Calculated properties

compound & space group & theory & result \\
\hline
Co$_{2}$MnV$_{3}$(PO$_{4}$)$_{6}$ & #1 & r2SCAN+U shifted to the HSE06 gap & refractive index extrapolated to infinite wavelength 1.95; high-frequency dielectric constant ε$_{∞}$ 3.81; n at 589 nm 1.71; Δn (long-wavelength limit) 0.117; birefringence value (Δn) at λ = 589 nm 0.233; lowest photon energy with direct absorption coefficient α$_{dir}$ ≥ 1 μm⁻¹ 1.62 eV \\
C$_{5}$H$_{5}$Br$_{5}$ & #14 & r2SCAN+rVV10 shifted to the HSE06 gap & refractive index extrapolated to infinite wavelength 1.82; high-frequency dielectric constant ε$_{∞}$ 3.31; n at 589 nm 1.85; Δn (long-wavelength limit) 0.075; birefringence value (Δn) at λ = 589 nm 0.083; constringence 36 \\
CaIn$_{2}$Te$_{4}$ & #66 & r2SCAN+rVV10 shifted to the HSE06 gap & refractive index extrapolated to infinite wavelength 2.99; high-frequency dielectric constant ε$_{∞}$ 8.94; n at 589 nm 3.65; Δn (long-wavelength limit) 0.381; birefringence value (Δn) at λ = 589 nm 0.580; lowest photon energy with direct absorption coefficient α$_{dir}$ ≥ 1 μm⁻¹ 2.15 eV \\
Cs$_{2}$BiWO$_{4}$(PO$_{4}$) & #73 & r2SCAN shifted to the HSE06 gap & refractive index extrapolated to infinite wavelength 1.80; high-frequency dielectric constant ε$_{∞}$ 3.26; n at 589 nm 1.83; Δn (long-wavelength limit) 0.036; birefringence value (Δn) at λ = 589 nm 0.038; constringence 38 \\
MgSc$_{2}$HfN$_{4}$ & #10 & r2SCAN shifted to the HSE06 gap & refractive index extrapolated to infinite wavelength 2.87; high-frequency dielectric constant ε$_{∞}$ 8.24; n at 589 nm 3.53; Δn (long-wavelength limit) 0.046; birefringence value (Δn) at λ = 589 nm 0.411; lowest photon energy with direct absorption coefficient α$_{dir}$ ≥ 1 μm⁻¹ 1.91 eV \\
Sr2ZrGeS5 & Cmc21 & r2SCAN shifted to the HSE06 gap & refractive index extrapolated to infinite wavelength 2.75; high-frequency dielectric constant ε$_{∞}$ 7.59; n at 589 nm 3.28; Δn (long-wavelength limit) 0.235; birefringence value (Δn) at λ = 589 nm 0.626; lowest photon energy with direct absorption coefficient α$_{dir}$ ≥ 1 μm⁻¹ 1.26 eV \\
Fr$_{2}$PoCl$_{6}$ & #225 & r2SCAN+rVV10 shifted to the HSE06 gap & refractive index extrapolated to infinite wavelength 1.94; high-frequency dielectric constant ε$_{∞}$ 3.76; n at 589 nm 2.00; constringence 19; lowest photon energy with direct absorption coefficient α$_{dir}$ ≥ 1 μm⁻¹ 4.30 eV; calculated absorption onset relative to the band gap 0.21 eV \\
Ce$_{2}$MnO$_{2}$Te$_{2}$ & #12 & r2SCAN shifted to the HSE06 gap & refractive index extrapolated to infinite wavelength 2.63; high-frequency dielectric constant ε$_{∞}$ 6.93; n at 589 nm 2.96; Δn (long-wavelength limit) 0.203; birefringence value (Δn) at λ = 589 nm 0.236; lowest photon energy with direct absorption coefficient α$_{dir}$ ≥ 1 μm⁻¹ 2.11 eV \\